hybrid DFT (HSE06) predicts that a H interstitial neighboring an O interstitial (H_i–O_i) in zincblende Si0.5Ge0.5 (an ordered alloy, charge 0, spin 1/2, about Cs symmetry, nucleus: Ge with 3 Si at 2.38 to 2.39 Å and 1 O at 2.60 Å, with the most spin) (remark: this charge is never the stable one; the isotropic part lacks core polarization) has a smallest-magnitude principal value of the ⁷³Ge hyperfine tensor of -97.7 MHz, a ⁷³Ge hyperfine principal value A2 (ordered by magnitude) of -98.9 MHz and a largest-magnitude principal value of the ⁷³Ge hyperfine tensor of -168 MHz. hybrid DFT (HSE06) predicts that a N substitutional on O (N_O) in quartz-type GeO2 (charge +1, spin 1, about C1 symmetry, nucleus: Ge with 3 O at 1.71 to 1.73 Å and 1 N at 1.93 Å, 1.93 Å from the atom with the most spin) (remark: a lower, rearranged state exists; the isotropic part lacks core polarization) has a smallest-magnitude principal value of the ⁷³Ge hyperfine tensor of 8.77 MHz, a ⁷³Ge hyperfine principal value A2 (ordered by magnitude) of 9.00 MHz and a largest-magnitude principal value of the ⁷³Ge hyperfine tensor of 9.80 MHz.